Simulation summary

germanium dangling bond with two Ge neighbors and one O neighbor, near the interface between Ge(001) and GeO2, 0.8 Å from interface 1 on the Ge side by HSE06 (remark: one site in one model; this method failed its lab check on Si and SiC) → 0/-1 trap level above the germanium valence band edge 0.25 eV, CTL (0/-1) depth below the Ge CBM 0.41 eV, Fermi level above the amorphous GeO2 VBM at which charge states 0 and -1 have equal formation energy 3.80 eV, EC − Et (0/-1, a-GeO2) 1.38 eV